MgTi₂Au in F4̄3m was studied in r²SCAN, where its formation energy equals -0.27 eV per atom.
Within r²SCAN+U, La₂Cu₂O₅ in Pnma is found to have a bulk modulus of 109 GPa.
Rb₇Mn₂I₁₁ in Pc was studied in r²SCAN+U+rVV10, where its density equals 3.78 g/cm³ and its energy above competing phases equals 25 meV/atom.
the Mn₂Co₄SiAs (100) surface in P2₁/m was studied in r²SCAN, where its work function equals 4.14 eV.
Within r²SCAN, MnRu3Si4 in P21 is found to have a formation energy of -0.58 eV per atom.
Within r²SCAN+U, K₂Sr₆CrTi₄Os₃O₂₄ in R3̄m is found to have a shear modulus of 113 GPa and a Young's modulus of 283 GPa.
Ni₉Ge in P4/m (double counting: fixed, bands: pbesol, kelvin: 600) was studied in PBEsol+DMFT at 600 K with a fixed double counting, paramagnetic, where its paramagnet's gap by DMFT equals 0.0 eV, its mass enhancement by DMFT equals 1.85, its electronic heat capacity coefficient γ by DMFT, per formula unit equals 86.0 mJ/(mol K²), its paramagnet's largest lasting local moment along one axis by DMFT equals 0.28 μB and its largest instantaneous local moment along one axis by DMFT equals 1.04 μB.
Within r²SCAN, Zr₂Nb₄Mn₁₂Ga₉C₉ in C2/m is found to have a density of 7.31 g/cm³, an energy above competing phases of 63 meV/atom, a cohesive energy of 5.05 eV/atom and a states at Fermi level of 0.38 per eV per atom.
Within r²SCAN, MoMnGa₈ in Pm3̄m is found to have a formation energy of -0.16 eV per atom.
Within r²SCAN, MgBe₂P₂ in P4̄m2 is found to have a magnetic moment of 0.00 μB per atom.
Within r²SCAN, Ba2(AsO4)F in P21/c is found to have a magnetic moment of 0.00 μB per atom.
Ca3TbAlTi3O12 in Pc was studied in B3LYP (remark: 4f moments left out), where its magnetic moment equals 0.00 μB per atom.
Within r²SCAN+rVV10, YAl₃Se₆ in C2/c is found to have a formation energy of -1.26 eV per atom.
Within r²SCAN, K2Ni2(PO4)3 in P212121 is found to have a shear modulus of 63 GPa and a Young's modulus of 155 GPa.
Within r²SCAN, NaV₃O₆ in P6̄ is found to have a volume of 10.3 Å³ per atom.
Within r²SCAN+rVV10, Ir₃In₃B in P6̄2m is found to have a density of 13.31 g/cm³, an energy above competing phases of -26 meV/atom, a cohesive energy of 5.58 eV/atom and a states at Fermi level of 0.26 per eV per atom.